Calculated properties

- gas-phase reaction Hf(N(CH3)2)4 + C6H5OH → Hf(OC6H5)(N(CH3)2)3 + HN(CH3)2, second reactant: a molecular model of a phenolic hydroxyl; surface modeled: an oxidised carbon mask, or a resist: ωB97X-D3(BJ) ΔSr(T = 298 K, P = 1 bar) -5.6 J/(mol K), zero-point energy correction to the reaction enthalpy 3.7 kJ mol⁻¹
- metathesis reaction InHCl2 + SiH4 → InH2Cl + SiH3Cl in the gas phase: ωB97X-D3(BJ) ΔSr(T = 298 K, P = 1 bar) 10.2 J/(mol K), zero-point energy correction to the reaction enthalpy -0.6 kJ mol⁻¹
- gas-phase abstraction V(N(CH3)2)4 + CH3 → V(CH3NCH2)(N(CH3)2)3 + CH4: ωB97X-D3(BJ) (remark: a ground state's spin is unsure) ΔSr(T = 298 K, P = 1 bar) 20.0 J/(mol K), zero-point energy correction to the reaction enthalpy 5.3 kJ mol⁻¹
- gas-phase oxidative addition TaHCp2 + HBr → TaH2Cp2Br: ωB97X-D3(BJ) ΔSr(T = 298 K, P = 1 bar) -173.7 J/(mol K), zero-point energy correction to the reaction enthalpy 18.8 kJ mol⁻¹
- gas-phase abstraction Cu(P(CH3)3)Cp + CH3 → Cu(P(CH2)(CH3)2)Cp + CH4: ωB97X-D3(BJ) ΔSr(T = 298 K, P = 1 bar) 6.1 J/(mol K), zero-point energy correction to the reaction enthalpy 2.8 kJ mol⁻¹
- gas-phase reaction WBr5 + CH3CH2OH → W(CH3CH2O)Br4 + HBr: ωB97X-D3(BJ) ΔSr(T = 298 K, P = 1 bar) -17.0 J/(mol K), zero-point energy correction to the reaction enthalpy -10.4 kJ mol⁻¹
- gas-phase reaction (CH3C5H4)Rh(C6H8) + CH3CH2OH → Rh(CH3CH2O)(C6H8) + CH3C5H5, MeCpH: 1-methylcyclopentadiene, chd: 1,3-cyclohexadiene: ωB97X-D3(BJ) ΔSr(T = 298 K, P = 1 bar) 20.4 J/(mol K), zero-point energy correction to the reaction enthalpy -2.6 kJ mol⁻¹
- abstraction reaction Al(CH3)3 + NH2 → Al(CH2)(CH3)2 + NH3 in the gas phase: ωB97X-D3(BJ) ΔSr(T = 298 K, P = 1 bar) 6.3 J/(mol K), zero-point energy correction to the reaction enthalpy 7.6 kJ mol⁻¹